Task: estimate the r²SCAN ΔSCF on r²SCAN+rVV10 geometries result for an N atom (bonded to H and 2 C, and to Ru of the surface) of intact adsorbed HNEtMe on bare (0001)-oriented ruthenium surface (surface coverage 0.99 nm⁻²) (remark: its lab check passed, but had no case like this).
Answer: binding energy of the N 1s photoemission line (zero at the Fermi level, calibrated using one measured line) 399.73 eV

Q: What does DD-r²SCAN give for Cr on In's site in zinc-blende InP [F-43m] (net spin 2 μB at charge +1 and 3 μB at charge 0) (remark: may be a broken-symmetry spin state; such values missed their lab check)?
A: The E_em for electron capture at q = +1 (vertical, if radiative) is 0.94 eV, the vertical optical ionization energy, electron to the conduction band, initial charge state 0 is 1.33 eV, the classical (Franck-Condon) emission energy for radiative hole capture at charge 0 is 0.14 eV and the vertical photoionisation energy for hole release from charge state +1 is 0.54 eV.

Q: What does r2SCAN give for C on Si's site next to interstitial F in 4H-SiC [P63mc] (on the hexagonal site of Si, net spin 0 μB at charge +1 and 1 μB at charge 0) (remark: one charge is never the lowest (negative U); such energies were too low in their lab check)?
A: The E_em for electron capture at q = +1 (vertical, if radiative) is 0.59 eV, the vertical optical ionization energy, electron to the conduction band, initial charge state 0 is 1.70 eV, the classical (Franck-Condon) emission energy for radiative hole capture at charge 0 is 0.90 eV and the vertical photoionisation energy for hole release from charge state +1 is 2.01 eV.

Task: estimate the r2SCAN result for an In atom (bonded to 5 O; 3.20 Å from the defect) at an O vacancy (charge 0; the missing O was bonded to 3 In and 1 Zn; nearest metals In at 1.9 Å, Zn at 1.9 Å, In at 2.1 Å, In at 3.2 Å and Zn at 3.5 Å) in amorphous In-Ga-Zn-O (In:Ga:Zn = 3:2:1) (remark: not checked against measurements; a learned potential made the glass; it may ionize in a larger cell; with the core hole its sign may differ).
Answer: initial-state In 1s binding energy relative to the average for indium in the defect-free film 0.71 eV and initial-state In 1s core-level binding energy shift relative to the same atom in the defect-free structure 0.31 eV

Q: What does r2SCAN give for O on C's site with added H near the interface of nitrided SiO2 on the polar faces of 4H-SiC (0.9 Å into the 4H-SiC from interface 1 (4H-SiC Si face (0001), SiO2 nitrided)) (remark: one site in one model; a metastable level in HSE06; the same calculation in HSE06 missed its lab check)?
A: The position of the +3/+2 charge transition level relative to the valence-band maximum of 4H-SiC is 0.52 eV, the position of the +2/+1 charge transition level relative to the valence-band maximum of 4H-SiC is 0.15 eV, the position of the +1/0 charge transition level relative to the valence-band maximum of 4H-SiC is 2.23 eV and the position of the 0/-1 charge transition level relative to the valence-band maximum of 4H-SiC is 2.30 eV.

Q: What does TASK on r²SCAN+rVV10 geometries give for a shorted Hf0.5Zr0.5O2-based FeCAP (Pca21 phase, (001) orientation) with CoSi2(001) electrodes terminated by silicon (8 cation planes thick, ordered alloy, fluorite-type CoSi2 strained to fit the film, abrupt single-domain model, polarization counted from cubic fluorite, with 1/2 O added for each outermost cation at its top interface, at the bottom electrode) (remark: the same calculation in r2SCAN+rVV10 missed its lab check; the electrode is strained by up to 5.1%; includes any change in the interface's bonding)?
A: The ΔΦ_B for electrons (P away from electrode − P toward electrode) is -0.26 eV.

Task: estimate the r2SCAN result for a boron substitutional on silicon complexed with a silicon-on-hafnium antisite defect in zircon-type HfSiO4 (charge -2, Cs symmetry, local vibrational mode: the 3rd highest of 3, in a phonon gap) (remark: its lab check passed, but had no case like this).
Answer: harmonic vibrational frequency shift on substituting ¹⁰B for the defect's ¹¹B 17.2 cm-1

Q: What does HSE06-D3(BJ)//r²SCAN+rVV10 with a CCSD(T) cluster correction give for the etch step (*N)2Si(OH)2 + H2O(g) → (*N)Si(OH)3 + *NH (H2O breaking the Si-N back bond; once the site has reacted with 1 H2O) on β-Si3N4(10-10) (NH2: 4.5 nm⁻², NH: 4.5 nm⁻²) (cell area 1.32 nm²) (remark: not checked against measurements)?
A: The E_ads = E(surface + reactant) − E(surface) − E(reactant) is -0.60 eV and the energy of reaction (infinitely separated reactants to product) is -0.17 eV.

Task: estimate the PBE0-D3(BJ)//ωB97X-D3(BJ) result for the gas-phase ligand exchange AlH(CH3CH(CH3)O)(CH3) + AlH3 → AlH2(CH3CH(CH3)O) + AlH2(CH3) (remark: not checked against measurements).
Answer: Δ_rH(298 K) 2.7 kJ/mol

Task: estimate the r2SCAN result for an O atom (bonded to 1 In and 2 Ga; 3.01 Å from the defect) (the higher in shift of 2 such) at interstitial H (charge -1; as H on metal; nearest metals Ga at 1.5 Å, In at 2.5 Å, Ga at 2.8 Å, Ga at 2.9 Å and Ga at 3.2 Å) in a-InGaO (In:Ga = 1:5) (remark: not checked against measurements; a learned potential made the glass; usually not the lowest form at this charge; without the cell's charged background, about 0.2 eV higher per unit of positive charge; with the core hole its sign may differ).
Answer: initial-state O 1s binding energy relative to the average for oxygen in the defect-free film -0.02 eV and initial-state O 1s core-level binding energy shift relative to the same atom in the defect-free structure 0.10 eV

Task: estimate the HSE06 ΔSCF result for an O atom (bonded to 2 Hf at 2.08 to 2.17 Å and 1 Zr at 2.12 Å; 2.7 Å from the defect's centre; 1.9 Å into the orthorhombic Hf0.5Zr0.5O2 from the interface) at an O vacancy with added 2 F (charge 0; at the interface) in a stack of layer of (100)-oriented o-Hf0.5Zr0.5O2 with an amorphous SiO2 underlayer (remark: atoms' shifts narrowly missed their lab check; one small model of the interface; the alloy is an ordered stand-in).
Answer: O 1s core-level shift (CLS) referenced to the same atom in the defect-free cell 0.02 eV

Q: What does r²SCAN+rVV10 give for a surface Pt atom (bonded to 9 Pt, and to C of the adsorbate; 0.2 Å above the adsorbate-free surface's top heavy atom) beside the adsorbed product of the step ZnEt2 → ZnEt* + Et* on bare (111)-oriented platinum surface (surface coverage 0.94 nm⁻²) (remark: the program warned about the relaxation's electronic state; the product may have lower forms)?
A: The shortest Pt–Pt bond length is 2.78 angstrom, the maximum bond distance r_max(Pt–Pt) is 2.93 angstrom and the r(Pt_surf–C_ads) is 2.07 angstrom.

Task: estimate the r²SCAN+rVV10 result for polar orthorhombic (Pca21) Hf0.25Zr0.75O2 with Sr on 3.12% of the cation sites and compensating vacancies on 1.56% of the O sites (stress-free, one quasi-random Zr24Hf7SrO63 cell, uniform polarization reversal through the tetragonal structure) (remark: this method missed its lab check; real films switch at far lower fields).
Answer: intrinsic coercive field from the maximum slope of the switching path, forward 9.8 MV/cm and intrinsic coercive field for backward switching, from the steepest slope of the energy path 5.9 MV/cm

Q: What does r²SCAN+rVV10 give for one N atom on free-standing graphene with a four-atom hole (one C and its three neighbours) (remark: barely checked against measurements)?
A: The BE at the most stable site (vs. gas-phase atom, positive if bound) is 7.93 eV, the adsorption energy referenced to ½ N2, at the deepest site is -3.15 eV and the ΔE_trap at the deepest site (relative to a pristine-sheet adatom, negative if trapped) is -7.47 eV.

Q: What does r²SCAN on HSE06 geometries give for a germanium substitutional on yttrium complexed with an oxygen vacancy in bixbyite Y2O3 (charge -2, spin 1/2, on the Y site with 6 O at a mean 2.28 Å, about C1 symmetry, nucleus: O with 3 Y at 2.11 to 2.19 Å, 3.3 Å from the atom with the most spin) (remark: in a test radical the isotropic part was over 25% off the all-electron value)?
A: The isotropic ¹⁷O hyperfine constant A_iso is -12.0 MHz and the ¹⁷O anisotropic HFCC A_aniso (A∥ = A_iso + 2A_aniso) is -3.06 MHz.

Task: estimate the r²SCAN+rVV10 result for 6L WS2 with layer sequence AbA–BcB–CaC–BcB–CaC–AbA (bottom to top) (site order: bottom to top, uppercase = anion) (remark: not checked against measurements).
Answer: proportion of the valence-band-edge state localised in layer 6 from the bottom 7 %, CBM at 0.53 of Γ→K vs. vacuum (top surface) -4.158 eV, projected weight of the lowest-energy conduction band state on layer 1 from the bottom 14 %, projected weight of the lowest-energy conduction band state on layer 2 from the bottom 25 %, projected weight of the lowest-energy conduction band state on layer 3 from the bottom 23 % and projected weight of the lowest-energy conduction band state on layer 4 from the bottom 25 %